First-principles data

r²SCAN predicts that an Au dopant on a Co site (Au_Co) in L21 TaCo2Al (1 in 16) has an electronic DOS in a window of about ±0.4 eV centered on the Fermi energy of 0.183 states/eV per atom, a spin polarisation in the vicinity of the Fermi level of 59.01 %, a net spin magnetic moment per cell of 18 μ_B and a largest local magnetic moment (spin contribution) of 1.357 μ_B.
BEEF-vdW predicts that MoMn2Ga in P4/mmm has an electronic DOS in a window of about ±0.4 eV centered on the Fermi energy of 0.961 states/eV per atom, a spin polarisation in the vicinity of the Fermi level of -35.24 % and a largest local magnetic moment (spin contribution) of 0.445 μ_B.
HSE06 predicts that a neutral vacant Mo site (Va_Mo) (site 4 of 5) in TaWMo5 in I4mm (35-atom cell) has an electronic DOS in a window of about ±0.4 eV centered on the Fermi energy of 0.457 states/eV per atom.
SOGGA predicts that a Si dopant on a Ge site (Si_Ge) (4-fold site) in Sr2AgGa4Ge3 in C222 (1 in 9) has an electronic DOS in a window of about ±0.4 eV centered on the Fermi energy of 0.303 states/eV per atom.